DFT results

[PBE0-D3(BJ)//ωB97X-D3(BJ)] the gas-phase dissociation c-C4H2F6 → C4HF6 (SMILES FC1(F)[CH]C(F)(F)C1(F)F) + H, parent molecule: 1,1,2,2,3,3-hexafluorocyclobutane (remark: not checked against measurements): bond cleavage energy at 0 K = 4.26 eV
[B2GP-PLYP-D3(BJ)//ωB97X-D3(BJ)] the gas-phase dissociation BMeCl → BMe + Cl (remark: not checked against measurements): bond cleavage energy at 0 K = 4.12 eV